{"formula": "NaLiZnP2O7", "sg": "C2221", "xc": "r2SCAN meta-GGA", "principal EFG component Vzz at the P site [×10²¹ V/m²]": 5.81, "phosphorus electric field gradient (EFG) asymmetry parameter": 0.38}
{"formula": "LaSc5", "sg": "R32", "xc": "r2SCAN meta-GGA", "net magnetization [T]": 0.092, "spin polarization ratio at the Fermi level [%]": -12}
{"formula": "Br3CaLi", "sg": "P2_1/m", "xc": "r²SCAN+rVV10", "Ca quadrupolar coupling magnitude [MHz]": 0.716, "highest pure quadrupole resonance frequency of calcium [MHz]": 0.149}
{"formula": "In3Sn4", "sg": "I4/mmm", "case": "119Sn Mössbauer parameters", "xc": "r2SCAN meta-GGA", "⟨δ⟩ relative to CaSnO3 or SnO2 [mm/s]": 2.91}
{"formula": "Cs4Fe2O5", "sg": "C2/c", "xc": "r²SCAN+U", "m* of holes at 8° from the normal to (100) [m_e]": 11, "mh* (8° from c) [m_e]": 14, "m*h,b [m_e]": 25}
{"formula": "K8O6Pu", "sg": "R-3", "xc": "r²SCAN+rVV10", "Pu-6d N(EF) per eV per Pu atom": 0.001, "Pu-5f N(EF) per eV per Pu atom": 0.95, "O-2p N(EF) per eV per O atom": 0.036}
{"formula": "AuPdZr", "sg": "I4mm", "xc": "r2SCAN meta-GGA", "unscreened plasma energy of the conduction electrons [eV]": 4.38, "minimum Drude plasma frequency over polarization directions [eV]": 4.02, "ħω of the lowest plasmon [eV]": 11.53, "interband absorption edge [eV]": 0.68, "solar absorptance of an opaque sample [%]": 54, "T_lum (film thickness 10 nm) [%]": 23}
{"formula": "CoMnRhZn", "sg": "F-43m", "xc": "r2SCAN meta-GGA", "electron occupation of the 3d subshell per manganese atom": 5.6, "occupied Mn 3d band center relative to the Fermi level [eV]": -2.60, "electron occupation of the 3d subshell per cobalt atom": 7.9, "occupied Co 3d band center relative to the Fermi level [eV]": -1.85, "electron occupation of the 4d subshell per rhodium atom": 8.6, "occupied Rh 4d band center relative to the Fermi level [eV]": -2.59}
{"formula": "CaO4Rb6", "sg": "P6_3mc", "xc": "r²SCAN shifted to the HSE06 gap", "refractive index in the long-wavelength limit": 1.76, "electronic contribution to the dielectric constant": 3.09, "refractive index at 589 nm": 1.81, "birefringence Δn at long wavelengths": 0.020, "589 nm birefringence": 0.026, "Vd": 18}
{"formula": "C2H8AsNO3", "sg": "P2_1", "xc": "r²SCAN+rVV10", "electron occupation of the 4p subshell per arsenic atom": 1.8, "band center ε_4p − E_VBM of occupied As states [eV]": -3.52, "electron occupation of the 2p subshell per oxygen atom": 4.9, "band center ε_2p − E_VBM of occupied O states [eV]": -3.19, "electron occupation of the 2p subshell per nitrogen atom": 4.0, "band center ε_2p − E_VBM of occupied N states [eV]": -7.26}
{"formula": "CrO5Sn2", "sg": "P-1", "xc": "r²SCAN+U", "volume [Å³ per atom]": 12}
{"formula": "LiY3Si2O8F2", "sg": "C2/c", "xc": "r2SCAN meta-GGA", "Si–O nearest-neighbor distance [angstrom]": 1.62, "Li–O nearest-neighbor distance [angstrom]": 2.12, "Y–F nearest-neighbor distance [angstrom]": 2.21}
{"formula": "Ba3In4Mg7", "sg": "C2/m", "xc": "r2SCAN meta-GGA", "ΔEf [eV per atom]": -0.3}
{"formula": "Mo6VW", "sg": "Cmmm", "xc": "r2SCAN meta-GGA", "V-3d N(EF) per eV per V atom": 0.55, "W-5d N(EF) per eV per W atom": 0.29, "Mo-4d N(EF) per eV per Mo atom": 0.40}
{"formula": "Cu2F9Rb3Zn", "sg": "C2", "xc": "r²SCAN+U", "energy above the convex hull [meV/atom]": 14, "ρ_calc [g/cm3]": 4.92}
{"formula": "InO3P", "sg": "P-42_1c", "xc": "r²SCAN+rVV10", "P–O nearest-neighbor distance [angstrom]": 1.49, "In–O nearest-neighbor distance [angstrom]": 2.47}
{"formula": "NpRb3Se6U2", "sg": "C2/m", "xc": "r²SCAN+rVV10 shifted to the HSE06 gap", "refractive index in the long-wavelength limit": 2.54, "electronic contribution to the dielectric constant": 6.43, "refractive index at 589 nm": 2.06, "birefringence Δn at long wavelengths": 0.464, "589 nm birefringence": 0.275, "photon energy hν at the 1 per micron onset of direct absorption [eV]": 1.23}
{"formula": "Hf3NbZn2", "sg": "P4/mmm", "xc": "r2SCAN meta-GGA", "volume [Å³ per atom]": 19}
{"formula": "RbTl2CdCl5", "sg": "Immm", "xc": "r²SCAN+rVV10", "volume [Å³ per atom]": 31}
{"formula": "CuPdSe2", "sg": "Pmna", "xc": "r2SCAN meta-GGA", "CIE L*": 69, "CIELAB a* (+ red, − green)": 1, "CIE b*": 7, "CIELAB chroma C*": 7}
{"formula": "BaIn2Y", "sg": "P4/mmm", "xc": "r2SCAN meta-GGA", "principal EFG component Vzz at the In site [×10²¹ V/m²]": 0.32, "indium electric field gradient (EFG) asymmetry parameter": 0.00, "In quadrupolar coupling magnitude [MHz]": 5.99, "highest pure quadrupole resonance frequency of indium [MHz]": 0.998}
{"formula": "CoMo2Rh5", "sg": "Amm2", "xc": "r2SCAN meta-GGA", "rigidity modulus [GPa]": 134, "Young's modulus [GPa]": 346, "Poisson coefficient": 0.29, "ρ_calc [g/cm3]": 11.6, "incompressibility K [GPa]": 278, "elastic anisotropy index Aᵁ": 0.11}
{"formula": "Br6KLi2U", "sg": "C2/c", "xc": "r²SCAN+U", "Li quadrupolar coupling magnitude [MHz]": 0.014, "highest pure quadrupole resonance frequency of lithium [MHz]": 0.008}
{"formula": "As2CeLaO2Zn2", "sg": "P4mm", "xc": "r2SCAN meta-GGA", "volume [Å³ per atom]": 19}
{"formula": "CCoInMn2", "sg": "P4/mmm", "xc": "r2SCAN meta-GGA", "interband part of Im ε(ω) at a photon energy of 3 eV": 12, "interband part of Im ε(ω) at a photon energy of 5 eV": 11}
{"formula": "AsBePSi", "sg": "Cc", "xc": "r²SCAN shifted to the HSE06 gap", "calculated absorption onset relative to the band gap [eV]": 1.27, "photon energy hν at the 10 per micron onset of direct absorption [eV]": 3.66, "absorption coefficient at 589 nm from direct transitions [per μm]": 0.0070, "ideal solar cell efficiency for a 0.5 μm thick absorber with direct absorption only [%]": 3.1}
{"formula": "Ba3In2O16P4", "sg": "P2_1/c", "xc": "r2SCAN meta-GGA", "single-crystal elastic constant C11 [GPa]": 56.4, "single-crystal elastic constant C12 [GPa]": 39.4, "single-crystal elastic constant C13 [GPa]": 49.3, "single-crystal elastic constant C22 [GPa]": 100, "single-crystal elastic constant C23 [GPa]": 32.3, "single-crystal elastic constant C33 [GPa]": 169}
{"formula": "Br6NaScV", "sg": "P-31c", "xc": "r²SCAN+U+rVV10", "calculated band gap [eV]": 2.2}
{"formula": "CuGaPdSr", "sg": "R3m", "xc": "r2SCAN meta-GGA", "interband part of Im ε(ω) at a photon energy of 0.5 eV": 26, "interband part of Im ε(ω) at a photon energy of 0.75 eV": 11, "interband part of Im ε(ω) at a photon energy of 1 eV": 7.1, "interband part of Im ε(ω) at a photon energy of 1.25 eV": 14, "interband part of Im ε(ω) at a photon energy of 1.5 eV": 7.2, "interband part of Im ε(ω) at a photon energy of 2 eV": 3.9}
{"formula": "Zr2Ir3Sn2", "sg": "R3m", "xc": "r2SCAN meta-GGA", "N(EF) including spin-orbit coupling [per eV per atom]": 0.55}
{"formula": "ordered La3AsSe0.5S1.5", "sg": "C2/m", "xc": "r²SCAN+rVV10", "N(EF) [per eV per atom]": 0.41}
{"formula": "AsKO3", "sg": "Pbcn", "xc": "HSE06 hybrid DFT", "calculated Eg (direct) [eV]": 5.32, "calculated band gap in the presence of spin-orbit coupling [eV]": 5.32}